{"formula": "α-cristobalite SiO2(101) surface with 4.9 single silanol groups per nm²", "case": "band of the antisymmetric Al-C stretch of CH3 bonded to two Al (mixed with the symmetric Al-C stretch of CH3 bonded to Al; one mode per cell) at the reacting site after the step O-SiMe3* + Al2Me6 → O-Al2Me5* + SiMe4 (earlier: SiMe3(NMe2) binds at O-H and loses NMe2 as HNMe2), 1.6 nm² cell", "xc": "rev-vdW-DF2", "remark": "the product may have lower forms", "mean length of the stretching bonds [Å]": 2.041}